Crystal & Case & Method & Remark & Energy relative to the polar Pca21 film [meV per formula unit] \\
\hline
Mg-doped orthorhombic Pbcn HfO$_{2}$ with 3.12% of cation sites doped and charge-compensating O vacancies on 1.56% of O sites & +3% biaxial strain relative to the polar phase's (111) plane, lowest-energy orientation for this phase, one Hf$_{31}$MgO$_{63}$ SQS cell & r2SCAN & not checked against measurements & -3.1 \\
O-deficient, Y-doped monoclinic Hf$_{0.5}$Zr$_{0.5}$O$_{2}$ (P21/c), 6.25% of cation sites holding Y and 1.56% of O sites empty for charge neutrality & +1% biaxial strain relative to the polar phase's (001) plane, lowest-energy orientation for this phase, one Hf$_{15}$Zr$_{15}$Y$_{2}$O$_{63}$ SQS cell & PBEsol & not checked against measurements & -43.3 \\
Ge-doped m-Hf$_{0.5}$Zr$_{0.5}$O$_{2}$ (P21/c), 6.25 cat% Ge & -2% biaxial strain relative to the polar phase's (111) plane, lowest-energy orientation for this phase, one Hf$_{15}$Zr$_{15}$Ge$_{2}$O$_{64}$ SQS cell & HSE06 on r2SCAN+rVV10 geometries & not checked against measurements; the monoclinic phase is strongly distorted & -52.7 \\
polar orthorhombic (Pca21) Hf0.5Zr0.5O2 with Sc on 6.25% of the cation sites and compensating vacancies on 1.56% of the O sites & clamped to the polar phase's (111) plane at +2% biaxial strain, in its own lowest orientation, one quasi-random Hf15Zr15Sc2O63 cell & PBEsol & not checked against measurements & 0.0 \\
Si-doped m-ZrO$_{2}$ (P21/c), 6.25 cat% Si & 0% biaxial strain relative to the polar phase's (111) plane, lowest-energy orientation for this phase, one Zr$_{30}$Si$_{2}$O$_{64}$ SQS cell & r2SCAN & not checked against measurements; the monoclinic phase is strongly distorted & 16.6 \\
polar orthorhombic (Pca21) ZrO2 with Sr on 3.12% of the cation sites and compensating vacancies on 1.56% of the O sites & clamped to the polar phase's (001) plane at +2% biaxial strain, in its own lowest orientation, one quasi-random Zr31SrO63 cell & r2SCAN+rVV10 & not checked against measurements & -14.5 \\
antipolar orthorhombic (Pbca) Hf0.5Zr0.5O2 with Ce on 6.25% of the cation sites & clamped to the polar phase's (001) plane at +2% biaxial strain, in its own lowest orientation, one quasi-random Hf15Zr15Ce2O64 cell & r2SCAN & not checked against measurements & -10.9 \\
polar orthorhombic (Pca21) HfO$_{2}$ with Sr on 3.12% of the cation sites and compensating vacancies on 1.56% of the O sites & 0% biaxial strain relative to the polar phase's (001) plane, lowest-energy orientation for this phase, one Hf$_{31}$SrO$_{63}$ SQS cell & HSE06 on r2SCAN+rVV10 geometries & not checked against measurements & 0.0 \\